DFT results

According to DFT-r2SCAN, a V_As-Zn_Ga pair in CuAu-I ordered GaInAs2 (space group P-4m2) (alternating In and Ga (001) planes (real alloy largely random), charge state +2) (remark: such values missed their lab check, which had only other elements; one k-point can split like atoms by about 0.3 eV) has an initial-state In 3d core-level binding-energy shift relative to the perfect crystal, averaged over 2 atoms 3.9 Å from the defect center of 1.08 eV, a Ga 2p binding energy shift relative to defect-free bulk in the initial-state approximation (single atom 4.0 Å from the defect centre) of 0.88 eV, a Ga 2p binding energy shift relative to defect-free bulk in the initial-state approximation (single atom 4.3 Å from the defect centre) of 0.31 eV, an In 3d binding energy shift relative to defect-free bulk in the initial-state approximation (single atom 4.3 Å from the defect centre) of 0.30 eV, an initial-state In 3d core-level binding-energy shift relative to the perfect crystal, averaged over 2 atoms 5.0 Å from the defect center of 0.24 eV and a Ga 2p binding energy shift relative to defect-free bulk in the initial-state approximation (single atom 5.0 Å from the defect centre) of 0.15 eV.

At the DFT-r2SCAN level, an O_P-Cd_In pair in InP (charge state 0) (remark: such values missed their lab check, which had only other elements; HSE06 may give another structure; one k-point can split like atoms by about 0.3 eV) shows an initial-state In 3d core-level binding-energy shift relative to the perfect crystal, averaged over 3 atoms 2.9 Å from the defect center of 0.57 eV, an initial-state P 2p core-level binding-energy shift relative to the perfect crystal, averaged over 3 atoms 3.3 Å from the defect center of -0.22 eV, an initial-state P 2p core-level binding-energy shift relative to the perfect crystal, averaged over 5 atoms 4.2 Å from the defect center of 0.07 eV, an initial-state In 3d core-level binding-energy shift relative to the perfect crystal, averaged over 2 atoms 4.4 Å from the defect center of -0.13 eV and an initial-state P 2p core-level binding-energy shift relative to the perfect crystal, averaged over 3 atoms 5.1 Å from the defect center of 0.06 eV.